Computed values

ordered Hf0.5Ti0.5O2 (001) (space group C2/m), 13.0 Å film / DFT (PBE) / E_vac − E_VBM 8.43 eV